First-principles data

| Formula | Symmetry | System | Method | Remark | Result |
|---|---|---|---|---|---|
| Cu4 La1 Pt1 | P-6m2, No. 187 | - | HISS+SOC | - | computed band gap 0.00 eV |
| Al2 Ca1 O4 | P21/m, No. 11 | -2.4% uniaxial strain along [100] | HSE06 hybrid DFT | - | computed band gap 6.80 eV |
| Ca1 Fe1 O1 S1 | P21, No. 4 | - | PBE0 | - | net spin moment 0.00 μ_B/atom |
| Cu4 In1 Sc1 | F-43m, No. 216 | +0.8% uniaxial strain along [001] | BLYP | - | volume per atom 15.8 Å3/atom |
| FeIn3 | P42/mnm | - | PET-OMat-S (machine-learned potential) | - | volume per atom 21.2 Å3/atom |
| N3 Ta4 | I4/mmm, No. 139 | - | DFT (PBEsol) | without LO-TO splitting | highest Γ-point phonon frequency 652 cm-1 |
| Cu1 Mo1 Ti1 | P4/nmm, No. 129 | +1.5% biaxial strain in the (100) plane | DFT (PBEsol) | - | electronic DOS in a window of about ±0.2 eV centered on the Fermi energy 0.535 states/eV per atom; free-carrier plasma energy averaged over all directions 4.544 eV; ρ × λ (directional average) 11.51 10⁻¹⁶ Ω m²; E_strain 6.445 meV atom⁻¹; avg. in-plane stress (+ = tension) 4.667 GPa |
| Al3 In3 P5 Sb1 | Cm, No. 8 | - | DFT (PBEsol) | without LO-TO splitting | highest Γ-point phonon frequency 426 cm-1 |
| Ga6 In1 Sb7 | I-4m2, No. 119 | - | BEEF-vdW | - | formation energy from the elements -0.15 eV per atom |
| La3 P3 Se2 Sr3 Te1 | Cm, No. 8 | - | optB88-vdW | - | hole effective mass (harmonic mean over directions) 0.630 m_e |
| YRuZn2 | I4/mmm | - | revTPSS | doubtful: it includes the strain energy of another functional's geometry | formation energy from the elements -0.25 eV per atom |
| Mg1 Mn1 Se2 | Cm, No. 8 | - | rev-vdW-DF2 | not the ground state | computed band gap 0.73 eV |